Simulation summary

The Se–Ga complex (SeSi–GaSi) in elemental silicon (charge +1, atom: Ga with 3 Si at 2.37 Å and 1 Se at 2.65 Å, part of the defect) was studied in r2SCAN ΔSCF (remark: such values missed their lab check, which had only other elements; one k-point can split like atoms by about 0.3 eV), where its Ga 2p core-level shift with respect to Ga_Si in the -1 charge state equals 1.33 eV, its initial-state term of ΔEB(Ga 2p) (reference: Ga on the Si site, defect charge -1) equals 1.17 eV and its final-state relaxation contribution to the Ga 2p BE shift (reference: Ga on the Si sublattice at charge -1) equals 0.16 eV.
Within HSE06 hybrid DFT, interstitial Ge diffusion in hafnium zirconate (Pc) (an ordered alloy, path: the lowest for long-range travel along one line, charge +4) (remark: not checked against measurements) is found to have a migration energy barrier of 2.51 eV.
L12 NbIr3 (relaxed using the r2SCAN functional) was studied in DFT (PBEsol), where its ρλ at constant λ equals 12.1 ×10⁻¹⁶ Ω m².
the gas-phase dissociative ionization e⁻ + MoCl(CO) → Mo(CO) + Cl⁺ + 2 e⁻ was studied in PBE0-D3(BJ)//ωB97X-D3(BJ) (remark: not checked against measurements), where its 0 K thermochemical threshold energy equals 17.72 eV.
an O vacancy in amorphous Ga-Zn oxide (Ga:Zn = 1:2) (156-atom sample no. 3) was studied in HISS (remark: a learned potential made the glass; not checked against measurements; corrected for the glass's own relaxation), where its minimax barrier for long-range diffusion starting at the lowest-energy site, charge state +2 equals 1.25 eV.
Within CCSD(T)//ωB97X-D3(BJ), the gas-phase ion-pair formation e⁻ + IrH2Cl → IrHCl⁺ + H⁻ + e⁻ (remark: not checked against measurements) is found to have a 0 K thermochemical threshold energy of 11.47 eV.
Within RPBE ΔSCF on r2SCAN+rVV10 geometries, an O atom (bonded to C, and to Al of the surface; one of 2 alike) of intact adsorbed Cr(CO)6 on bare (110) face of NiAl (surface coverage 1.08 nm⁻²) (remark: not checked against measurements; at best metastable, as a reacted form is lower) is found to have an O 1s binding energy plus the adsorbate-free surface's work function minus the 1s binding energy of O bonded to C in gaseous Cr(CO)6 of -3.44 eV.
Within LAK with a full core hole on r2SCAN geometries, an O atom (neighbours Ga at 1.81 Å (which has 4 O), In at 2.04 Å (4 O), Zn at 2.40 Å (5 O); 3.43 Å from the defect) at an O vacancy (charge 0; the missing O was bonded to 1 In and 2 Zn; nearest metals In at 2.0 Å, Zn at 2.2 Å, Zn at 2.6 Å, Ga at 3.1 Å and Ga at 3.3 Å) in amorphous InGaZnO4 with a low mass density of 4.75 g cm⁻³ (spectrum broadened by 1 eV, photon energies calibrated using the experimental ZnO peak) (remark: such values missed their lab check; a learned potential made the glass; includes a lasting rearrangement of the glass) is found to have a leading-edge position of the O K-edge XAS at σ_abs = 0.25 Mb of 530.70 eV, an O K-edge absorption centroid position in the 528–548 eV window of 538.01 eV and an E_peak of the O K-edge absorption (single peak) of 534.9 eV.